First-principles data

We ran LDA on r2SCAN+rVV10 geometries on the 180° (010) wall between ferroelectric domains of Pca21 orthorhombic Zr₀.₉₂₉Si₀.₀₇₁O₂ (opposite tetragonal pattern on the two sides, polar layers in registry, local Pbca structure, one random alloy configuration, 168-site supercell) (remark: not checked against measurements) and found that its domain wall energy is 15 mJ/m².